Simulation summary

crystal	space group	system	method	remark	surface energy [J/m2]	experiment
(10-10) rhombohedral ordered Ga<sub>0.5</sub>In<sub>0.5</sub>N surface	R-3m, rhombohedral	film thickness 3.6 Å	PBE	doubtful: it includes the strain energy of another functional's geometry	1.42	-
(001) orthorhombic MoW<sub>2</sub> surface	Fmmm, orthorhombic	film thickness 13.5 Å	PBE	-	3.17	-
greenockite (CdS)	-	(11-20) face, film thickness 10.3 Å	PBEsol	-	0.40	-
(001) monoclinic TiGeSi surface	C2/c, monoclinic	film thickness 4.3 Å	PBE	doubtful: it includes the strain energy of another functional's geometry	1.53	-
(10-10) trigonal ZnMnSe<sub>2</sub> surface	P-3m1, trigonal	film thickness 13.0 Å	LDA	doubtful: it includes the strain energy of another functional's geometry	0.63	-
(11-20) wurtzite GaSb surface	-	film thickness 4.3 Å	PBEsol	-	0.44	-
Nb	Im-3m	(001) surface, 14.7 Å film	PBEsol	-	2.63	Nb (Im-3m): mean surface energy 2.1 J/m² (high temperature, printed temperature unit doubtful)
WMoN2	P3m1	(11-20) surface, 7.3 Å film	PBE	doubtful: it includes the strain energy of another functional's geometry	1.32	-
Zr2Zn	I4/mmm	(100) surface, 8.2 Å film	PBE	-	1.65	-
(11-20) trigonal GaInNSb surface	P3m1, trigonal	film thickness 5.8 Å	LDA	doubtful: it includes the strain energy of another functional's geometry	0.53	-
(100) MnP-type SnPd surface	-	film thickness 6.1 Å	PET-MAD-S 1.6 (machine-learned potential)	-	1.21	-
(100) α-LiSiNO surface	-	film thickness 13.0 Å	PBEsol	-	1.68	-
(110) zinc-blende CuCl surface	-	film thickness 5.8 Å	LDA	doubtful: it includes the strain energy of another functional's geometry	0.13	-
(010) orthorhombic MoTiP<sub>2</sub> surface	Imm2, orthorhombic	film thickness 4.9 Å	SevenNet-l3i5 (machine-learned potential)	-	2.07	-
(11-20) trigonal PtCrTe<sub>2</sub> surface	P-3m1, trigonal	film thickness 8.3 Å	WC	doubtful: it includes the strain energy of another functional's geometry	0.59	-
(111) cubic Ag<sub>3</sub>Ni surface	Pm-3m, cubic	film thickness 11.3 Å	PET-OMAD-S (machine-learned potential)	-	1.16	-